r2SCAN+rVV10 gives amorphous Te50Se36Ge14 (remark: a learned potential made the glass) a mass density ρ_m of 5.049 g cm⁻³, a Young modulus of 17.4 GPa, a ⟨CN⟩ of 2.38, a mean nearest-neighbour bond distance of 2.587 Å and a ΔE_f of -0.00772 eV atom⁻¹.

r2SCAN+rVV10 predicts that amorphous Te49Se46Sb5 (remark: a learned potential made the glass) has a mass density ρ_m of 5.247 g cm⁻³, a Young modulus of 18.2 GPa, a ⟨CN⟩ of 2.25, a mean nearest-neighbour bond distance of 2.650 Å and a ΔE_f of 0.0767 eV atom⁻¹.

r2SCAN+rVV10 predicts that amorphous Te64Sb18Si18 (remark: a learned potential made the glass) has a mass density ρ_m of 5.044 g cm⁻³, a Young modulus of 18.4 GPa, a ⟨CN⟩ of 2.62, a mean nearest-neighbour bond distance of 2.692 Å and a ΔE_f of 0.00927 eV atom⁻¹.

r2SCAN predicts that Ni50B35W15 glass (remark: a learned potential made the glass) has a mass density ρ_m of 10.35 g cm⁻³, a ⟨CN⟩ of 11.3, a mean nearest-neighbour bond distance of 2.371 Å and a ΔE_f of -0.0853 eV atom⁻¹.

r2SCAN+rVV10 predicts that amorphous Al78Ta14Zr8 oxide (remark: a learned potential made the glass) has a mass density ρ_m of 4.432 g cm⁻³, a Young modulus of 145 GPa, a ⟨CN_cation⟩ of 4.95, a mean nearest-neighbour bond distance of 1.870 Å and a ΔE_f of -3.22 eV atom⁻¹.

r2SCAN+rVV10 predicts that amorphous Si0.67B0.17Al0.16O0.81N0.69 (remark: a learned potential made the glass) has a mass density ρ_m of 2.676 g cm⁻³, a Young modulus of 139 GPa, a ⟨CN_cation⟩ of 3.85, a mean nearest-neighbour bond distance of 1.678 Å and a ΔE_f of -1.97 eV atom⁻¹.

r2SCAN+rVV10 gives amorphous Ta2O5-ZrO2-GeO2 (molar ratio 25:50:25) (remark: a learned potential made the glass) a mass density ρ_m of 6.280 g cm⁻³, a Young modulus of 100 GPa, a ⟨CN_cation⟩ of 5.78, a mean nearest-neighbour bond distance of 2.016 Å and a ΔE_f of -3.01 eV atom⁻¹.

r2SCAN+rVV10 gives amorphous Se50Te38Ge12 (remark: a learned potential made the glass) a mass density ρ_m of 4.885 g cm⁻³, a Young modulus of 16.1 GPa, a ⟨CN⟩ of 2.33, a mean nearest-neighbour bond distance of 2.542 Å and a ΔE_f of -0.00407 eV atom⁻¹.

r2SCAN+rVV10 predicts that amorphous Te64As21Ge15 (remark: a learned potential made the glass) has a mass density ρ_m of 5.360 g cm⁻³, a Young modulus of 20.5 GPa, a ⟨CN⟩ of 2.59, a mean nearest-neighbour bond distance of 2.656 Å and a ΔE_f of 0.0824 eV atom⁻¹.

r2SCAN+rVV10 predicts that amorphous Zn50Si30Ge10W10 oxide (remark: a learned potential made the glass) has a mass density ρ_m of 4.609 g cm⁻³, a Young modulus of 74.4 GPa, a ⟨CN_cation⟩ of 4.30, a mean nearest-neighbour bond distance of 1.849 Å and a ΔE_f of -2.18 eV atom⁻¹.

r2SCAN+rVV10 gives amorphous B2O3-Na2O-P2O5 (molar ratio 68:17:15) (remark: a learned potential made the glass) a mass density ρ_m of 2.215 g cm⁻³, a Young modulus of 42.6 GPa, a ⟨CN_cation⟩ of 3.82, a mean nearest-neighbour bond distance of 1.687 Å and a ΔE_f of -2.49 eV atom⁻¹.

r2SCAN gives Ni46Fe31B15Cu8 glass (remark: a learned potential made the glass) a mass density ρ_m of 8.122 g cm⁻³, a ⟨CN⟩ of 12.1, a mean nearest-neighbour bond distance of 2.447 Å and a ΔE_f of 0.00863 eV atom⁻¹.

r2SCAN+rVV10 gives amorphous Sb60S30Te10 (remark: a learned potential made the glass) a mass density ρ_m of 5.230 g cm⁻³, a Young modulus of 24.9 GPa, a ⟨CN⟩ of 2.72, a mean nearest-neighbour bond distance of 2.725 Å and a ΔE_f of -0.0386 eV atom⁻¹.

r2SCAN+rVV10 gives amorphous Sb50Se35Ge15 (remark: a learned potential made the glass) a mass density ρ_m of 5.514 g cm⁻³, a Young modulus of 27.1 GPa, a ⟨CN⟩ of 2.90, a mean nearest-neighbour bond distance of 2.695 Å and a ΔE_f of -0.0331 eV atom⁻¹.

r2SCAN+rVV10 gives amorphous SiO2-GeO2-B2O3 (molar ratio 74.5:19.1:6.4) (remark: a learned potential made the glass) a mass density ρ_m of 2.536 g cm⁻³, a Young modulus of 61.3 GPa, a ⟨CN_cation⟩ of 3.89, a mean nearest-neighbour bond distance of 1.621 Å and a ΔE_f of -2.67 eV atom⁻¹.

r2SCAN+rVV10 gives amorphous Ta2O5-TiO2-ZrO2 (molar ratio 33.3:50.7:16) (remark: a learned potential made the glass) a mass density ρ_m of 6.283 g cm⁻³, a Young modulus of 110 GPa, a ⟨CN_cation⟩ of 5.81, a mean nearest-neighbour bond distance of 1.979 Å and a ΔE_f of -3.18 eV atom⁻¹.